Task: estimate the PBEsol on r²SCAN geometries result for one impact of a neutral 4 eV Xe atom on pristine platinum (111) surface (angle to normal: 45°, impact parameters: 1.09 Å and 1.00 Å (two top-layer Pt atoms), slab temperature: 0 K, time: at max. force on projectile) (remark: not checked against measurements; one trajectory, not a mean).
Answer: potential energy V (zero for the slab at rest with the projectile far away) 1.37 eV

Task: estimate the r²SCAN result for one impact of a neutral 15 eV He atom on pristine tungsten (100) surface (incident along the normal, on a line that passes 0.81 Å from W at the top and 1.67 Å from W 1.5 Å below the top, slab at 0 K, at the moment of the greatest force on the projectile) (remark: not checked against measurements; one trajectory, not a mean).
Answer: potential energy V (zero for the slab at rest with the projectile far away) 9.34 eV